{"compound": "rutile GeO2 (P42/mnm) with a 4.17% Ce fraction on the Ge sublattice (1.5×10²¹ cm⁻³)", "system": "periodic array of neutral dopants, at the undoped r2SCAN lattice, site symmetry mmm, no spin-orbit coupling", "method": "DFT (r2SCAN)", "remark": "not checked against measurements; another form is close in energy, and other methods may prefer it", "mean energy of the Ce f level in the conduction band (above the valence band edge) [eV]": 3.12, "bottom of the Ce f level in the conduction band (above the valence band edge) [eV]": 2.83, "top of the Ce f level in the conduction band (above the valence band edge) [eV]": 3.59, "filling of the Ce f level in the conduction band [%]": 0.0, "share on Ce of the Ce f level in the conduction band [%]": 91}